Simulation summary

Calculations on Ni5SbAs (P4/mmm) with DFT-r2SCAN yield a d ln M/d ln V of 10.7 and a bulk modulus (K) of 178 GPa.